compound; space group; theory; calculated energy band gap [eV]
Y6GeTe5; C2/m, no. 12; HSE; 0.00